Crystal  Symmetry  Case  experiment  Method  Remark  Result
γ-GaSe  R3m  -0.8% uniaxial strain along [11-20]  unstrained GaSe (γ, R3m): highest zone-centre phonon 307.4 cm⁻¹ (single crystal, 298 K, A1 mode, Raman scattering)  rVV10  without LO-TO splitting  top zone-centre optical mode 288 1/cm
B11 TiAg  P4/nmm  -  -  DFT-r2SCAN  doubtful  average electron speed at the Fermi level 4.241 10⁵ m/s